DFT results

compound & space group & system & functional & remark & formation energy [eV] \\
\hline
MgZnO2 & R-3m & neutral Mg-on-Zn antisite, 28-atom cell, from the pure elements & AM05 & doubtful: it includes the strain energy of another functional's geometry & -2.66 \\
Al$_8$Se$_7$S & Cm & neutral selenium vacancy (VSe) (site 3 of 7), 32-atom cell, from the pure elements & PBE+D3(BJ) & - & 3.33 \\
In$_4$P$_2$AsSb & R3m & neutral antimony antisite on the arsenic site (SbAs), 32-atom cell, from the pure elements & PBEsol & doubtful & 0.46 \\
La2GeSi & Amm2 & neutral La vacancy (7-fold site), 32-atom cell, from the pure elements & PBE & - & 2.82 \\
C15 YRh$_2$ & - & neutral rhodium vacancy (VRh), 24-atom cell, Rh-rich & PBEsol & - & 2.48 \\
LuInAsCl & - & neutral indium antisite on the lutetium site (InLu) in a sheet, 36-atom cell, from the pure elements & PBEsol & - & 3.10 \\
Ga$_2$AlAs$_3$ & P1 & neutral gallium vacancy (VGa) (site 2 of 4), 24-atom cell, from the pure elements & PBEsol & doubtful & 3.27 \\
M'-type yttrium orthotantalate & - & neutral yttrium vacancy (VY), 24-atom cell, from the pure elements & vdW-DF-C09 & doubtful: it includes the strain energy of another functional's geometry & 15.09 \\
anatase-type zirconium(IV) oxide & - & neutral zirconium vacancy (VZr), 30-atom cell, O-rich & PBEsol & doubtful: it includes the strain energy of another functional's geometry & 7.09 \\
α-gallium mononitride & - & neutral hydrogen in an interstitial position (H$_{i}$), 36-atom cell, N-rich & PBE & doubtful: it includes the strain energy of another functional's geometry & 3.27 \\
MgCdZn$_2$O$_4$ & P3m1 & neutral hydrogen in an interstitial position (H$_{i}$), 48-atom cell, from the pure elements & vdW-DF-cx & doubtful: it includes the strain energy of another functional's geometry & 0.45 \\
LiBeAs & P4/nmm & neutral arsenic vacancy (VAs), 48-atom cell, from the pure elements & optB88-vdW & doubtful: it includes the strain energy of another functional's geometry & 3.56 \\
Mg2BiSb3O12 & Cmm2 & neutral O vacancy (site 2 of 6), 36-atom cell, from the pure elements & PBEsol+D3(BJ) & doubtful: it includes the strain energy of another functional's geometry & 3.80 \\
ScGa$_3$O$_6$ & P$\bar{3}$m1 & neutral oxygen vacancy (VO) (next to 1 Ga and 3 Sc), 30-atom cell, from the pure elements & PBE & - & 4.88 \\
NbWMoSi$_6$ & Imm2 & neutral nitrogen in an interstitial position (N$_{i}$), 27-atom cell, from the pure elements & PET-OMat-S (machine-learned potential) & - & 2.07 \\
covellite copper(II) sulphide & P6$_3$/mmc & neutral sulfur vacancy (VS) (5-fold site), 36-atom cell, S-rich & r²SCAN & doubtful: it includes the strain energy of another functional's geometry & 3.38 \\
HfZrN$_2$ & P$\bar{1}$ & neutral hydrogen in an interstitial position (H$_{i}$), 32-atom cell, from the pure elements & rev-vdW-DF2 & doubtful: it includes the strain energy of another functional's geometry & 1.20 \\
GaAlSb2 & Pm & neutral Sb vacancy (site 3 of 6), 24-atom cell, from the pure elements & PET-MAD-S 1.6 (machine-learned potential) & - & 3.80 \\
IrAl & P3m1 & neutral Ir vacancy (site 1 of 4), under -3% of biaxial strain in the (0001) plane, 32-atom cell, Ir-rich & PET-MAD-S 1.6 (machine-learned potential) & - & 1.84 \\
rock-salt AgCl & Fm-3m & neutral Ag interstitial, 32-atom cell, Ag-rich & r²SCAN & doubtful: it includes the strain energy of another functional's geometry & 2.28 \\
GeSi$_3$O$_8$ & C2 & neutral silicon vacancy (VSi) (site 1 of 2), 24-atom cell, from the pure elements & PBE & doubtful: it includes the strain energy of another functional's geometry & 14.96 \\
SnSi$_3$ & P$\bar{6}$m2 & neutral silicon vacancy (VSi) (next to 1 Si and 3 Sn), 32-atom cell, Si-rich & PET-OMat-S (machine-learned potential) & - & 1.23 \\
SrPd$_2$Ge$_2$ & I4/mmm & neutral germanium vacancy (VGe), 25-atom cell, from the pure elements & LAK & doubtful: it includes the strain energy of another functional's geometry & 1.20 \\
WMoS2Se2 & Pm & neutral W-on-Mo antisite (next to 1 S and 5 Se), 24-atom cell, from the pure elements & PBE+D3(BJ) & - & 0.32 \\
zircon lutetium vanadate & - & neutral vanadium vacancy (Vac$_{V}$), 36-atom cell, from the pure elements & r2SCAN+D3(BJ) & doubtful: it includes the strain energy of another functional's geometry & 17.37 \\
LiTa$_2$S$_4$ & - & neutral sulfur vacancy (VS) (6-fold site) in a sheet, 28-atom cell, from the pure elements & PBEsol & - & 3.91 \\
TiZrPTe$_2$ & - & neutral titanium vacancy (VTi) in a sheet, 35-atom cell, from the pure elements & PET-MAD-S 1.6 (machine-learned potential) & - & 3.81 \\
NbMoGe$_4$ & Pmc2$_1$ & neutral molybdenum vacancy (VMo), 24-atom cell, from the pure elements & rSCAN & doubtful: it includes the strain energy of another functional's geometry & 2.63 \\
ZrTi7N4 & Amm2 & neutral Ti vacancy (site 3 of 4), 24-atom cell, from the pure elements & PBEsol+SOC & doubtful: it includes the strain energy of another functional's geometry & 4.15 \\
InGaAl₆N₈ & Pm, no. 6 & V_N⁰ defect (site 4 of 8), 32-atom cell, from the pure elements & PBEsol & - & 4.18 \\
MgZn3O4 & Cm & neutral Zn vacancy (site 3 of 3), under -2.4% of biaxial strain in the (11-20) plane, 32-atom cell, from the pure elements & r²SCAN & doubtful: it includes the strain energy of another functional's geometry & 6.14 \\
LiC & Immm & neutral lithium vacancy (VLi), 32-atom cell, C-rich & PBE & - & 4.04 \\